DFT results

When Sb diffusion along the Σ5 (310)[001] symmetric tilt grain boundary in fcc Rh is calculated with DFT (r2SCAN) (remark: this method missed its lab check), the relative stability of substitutional Sb (energy above the lowest-energy Sb state there) is 0.00 eV, the ΔE(Sb_Rh–V_Rh) vs. the lowest-energy Sb configuration there is 0.78 eV and the energy of the Sb interstitial/interstitialcy relative to the lowest-energy Sb configuration there is 1.09 eV.